Calculated properties

compound & space group & theory & result \\
\hline
Zn$_{4}$Ga$_{3}$ & Immm & r2SCAN & plasma frequency 11.02 eV; rms Fermi velocity 15.2 ×10⁵ m/s; resistivity times mean free path 6.54 ×10⁻¹⁶ Ω m²; lowest plasma frequency 10.81 eV; highest plasma frequency 11.20 eV; resistivity times mean free path along best axis 6.28 ×10⁻¹⁶ Ω m² \\
MnPt$_{6}$Cu & Fm$\bar{3}$m & r2SCAN & plasma frequency 5.46 eV; rms Fermi velocity 4.45 ×10⁵ m/s; resistivity times mean free path 8.00 ×10⁻¹⁶ Ω m² \\